Simulation summary

According to DFT-r2SCAN, tetragonal Nb₂NiSn in P4/mmm has an average partial charge on niobium by Bader partitioning of 0.57 e, an average partial charge on nickel by Bader partitioning of -0.68 e and an average partial charge on tin by Bader partitioning of -0.45 e. According to r2SCAN+rVV10, tetragonal SnBiSb₂ in P4/mmm has an average partial charge on tin by Bader partitioning of 0.36 e, an average partial charge on bismuth by Bader partitioning of 0.26 e and an average partial charge on antimony by Bader partitioning of -0.31 e. At the r2SCAN+rVV10 level, rhombohedral SrCaTeSe in R3m shows an average partial charge on strontium by Bader partitioning of 1.48 e, an average partial charge on calcium by Bader partitioning of 1.50 e, an average partial charge on tellurium by Bader partitioning of -1.46 e and an average partial charge on selenium by Bader partitioning of -1.52 e. At the r2SCAN+rVV10 level, orthorhombic GaSI in Pca2₁ shows an average partial charge on gallium by Bader partitioning of 1.23 e, an average partial charge on sulfur by Bader partitioning of -0.89 e and an average partial charge on iodine by Bader partitioning of -0.34 e. At the DFT-r2SCAN level, hexagonal SrPt₃Al₂ in P6/mmm shows an average partial charge on strontium by Bader partitioning of 1.43 e, an average partial charge on platinum by Bader partitioning of -1.79 e and an average partial charge on aluminum by Bader partitioning of 1.97 e. According to DFT-r2SCAN, orthorhombic Fe₂NiIr in Pmmm has an average partial charge on iron by Bader partitioning of 0.59 e, an average partial charge on nickel by Bader partitioning of -0.23 e and an average partial charge on iridium by Bader partitioning of -0.95 e. At the r2SCAN+rVV10 level, CePuBr5 in P21/m shows an average partial charge on cerium by Bader partitioning of 1.81 e, an average partial charge on plutonium by Bader partitioning of 1.66 e and an average partial charge on bromine by Bader partitioning of -0.69 e. At the r2SCAN+U level, triclinic Zn₃Mn₂Ta₄O₁₆ in P1 shows an average partial charge on zinc by Bader partitioning of 1.38 e, an average partial charge on manganese by Bader partitioning of 1.89 e, an average partial charge on tantalum by Bader partitioning of 3.01 e and an average partial charge on oxygen by Bader partitioning of -1.25 e. According to DFT-r2SCAN, Mg2MoRh3 in P4/mmm has an average partial charge on magnesium by Bader partitioning of 1.58 e, an average partial charge on molybdenum by Bader partitioning of 0.81 e and an average partial charge on rhodium by Bader partitioning of -1.32 e. According to DFT-r2SCAN, CaAg2F8 in I422 has an average partial charge on silver by Bader partitioning of 1.55 e, an average partial charge on calcium by Bader partitioning of 1.72 e and an average partial charge on fluorine by Bader partitioning of -0.60 e. According to DFT-r2SCAN, Sc4SiTe3 in P2/c has an average partial charge on scandium by Bader partitioning of 1.56 e, an average partial charge on silicon by Bader partitioning of -2.14 e and an average partial charge on tellurium by Bader partitioning of -1.37 e. At the r2SCAN+U level, CsFe2P5O16 in Pc shows an average partial charge on cesium by Bader partitioning of 0.94 e, an average partial charge on iron by Bader partitioning of 2.08 e, an average partial charge on phosphorus by Bader partitioning of 3.88 e and an average partial charge on oxygen by Bader partitioning of -1.53 e. At the DFT-r2SCAN level, wolframite indium orthoniobate shows an average partial charge on indium by Bader partitioning of 2.05 e, an average partial charge on niobium by Bader partitioning of 2.88 e and an average partial charge on oxygen by Bader partitioning of -1.23 e. At the DFT-r2SCAN level, rhombohedral Li₂BaV₂O₇ in R32 shows an average partial charge on lithium by Bader partitioning of 0.90 e, an average partial charge on barium by Bader partitioning of 1.69 e, an average partial charge on vanadium by Bader partitioning of 2.27 e and an average partial charge on oxygen by Bader partitioning of -1.15 e. According to DFT-r2SCAN, tetragonal TiNi₁₂Si₃ in P4/mmm has an average partial charge on titanium by Bader partitioning of 1.45 e, an average partial charge on nickel by Bader partitioning of -0.23 e and an average partial charge on silicon by Bader partitioning of 0.44 e. According to DFT-r2SCAN, orthorhombic tungstia in Pbcn has an average partial charge on tungsten by Bader partitioning of 3.19 e and an average partial charge on oxygen by Bader partitioning of -1.06 e. At the DFT-r2SCAN level, monoclinic CsNd(SeO₃)₂ in C2/c shows an average partial charge on cesium by Bader partitioning of 0.88 e, an average partial charge on neodymium by Bader partitioning of 2.32 e, an average partial charge on selenium by Bader partitioning of 2.01 e and an average partial charge on oxygen by Bader partitioning of -1.20 e. At the DFT-r2SCAN level, tetragonal La₂CoIn in P4/mmm shows an average partial charge on lanthanum by Bader partitioning of 1.14 e, an average partial charge on cobalt by Bader partitioning of -1.22 e and an average partial charge on indium by Bader partitioning of -1.06 e. According to r2SCAN+U+rVV10, monoclinic TlMnInI₄ in P2₁/m has an average partial charge on thallium by Bader partitioning of 0.62 e, an average partial charge on manganese by Bader partitioning of 1.14 e, an average partial charge on indium by Bader partitioning of 0.68 e and an average partial charge on iodine by Bader partitioning of -0.61 e. At the DFT-r2SCAN level, rhombohedral Ir₂Ge₃ in R3̄c shows an average partial charge on iridium by Bader partitioning of -0.81 e and an average partial charge on germanium by Bader partitioning of 0.54 e. At the r2SCAN+rVV10 level, Hg3MnTe4 in P-43m shows an average partial charge on mercury by Bader partitioning of 0.18 e, an average partial charge on manganese by Bader partitioning of 0.96 e and an average partial charge on tellurium by Bader partitioning of -0.37 e. At the r2SCAN+rVV10 level, cubic Cs₄LiCa₃Br₁₂ in Im3̄m shows an average partial charge on cesium by Bader partitioning of 0.87 e, an average partial charge on lithium by Bader partitioning of 0.91 e, an average partial charge on calcium by Bader partitioning of 1.54 e and an average partial charge on bromine by Bader partitioning of -0.75 e. At the r2SCAN+U level, rhombohedral PaPuO₄ in R3̄m shows an average partial charge on protactinium by Bader partitioning of 2.96 e, an average partial charge on plutonium by Bader partitioning of 2.18 e and an average partial charge on oxygen by Bader partitioning of -1.28 e. According to DFT-r2SCAN, In5GaSn2 in Pbam has an average partial charge on indium by Bader partitioning of 0.06 e, an average partial charge on gallium by Bader partitioning of -0.13 e and an average partial charge on tin by Bader partitioning of -0.09 e.